Calculated properties

We ran r2SCAN+rVV10 on an individual oxygen atom on a bare (0001)-oriented alpha-Al2O3 substrate and found that its shortest distance to an O atom at the most stable adsorption site is 1.53 Å, its perpendicular height over the clean surface's highest atom, in the most favorable site is 1.29 Å, its net Bader charge at the lowest-energy adsorption site is -0.70 e and its magnitude of the adatom's Hirshfeld magnetic moment (spin only) at the lowest-energy site is 0.00 Bohr magnetons.
When a single Cu adatom on bare α-quartz SiO2(0001), closed by siloxane bridges is calculated with r2SCAN+rVV10, the nearest-neighbor O distance at the saddle point of the minimum-barrier hop is 2.92 Å, the adatom height at the transition state of the easiest hop, relative to the clean surface's outermost atom is 2.46 Å, the Bader charge at the saddle point of the lowest-barrier hop is 0.04 e and the adatom spin moment magnitude (Hirshfeld) at the lowest-barrier hopping saddle point is 0.88 Bohr magnetons.